At the r2SCAN+rVV10 level, one He atom in normal-density amorphous SiO2 generated by bond switching (static, min.-energy site, 1 cell, d(center–nearest atom) = 3.07 Å in pristine glass, min. contact d(He···O) = 3.08 Å) (remark: the glass is a bond-switching model) shows a highest harmonic frequency of the guest (host atoms fixed) of 110 cm^-1 and a 2nd highest harmonic vibrational wavenumber of the guest in the rigid glass of 70 cm^-1.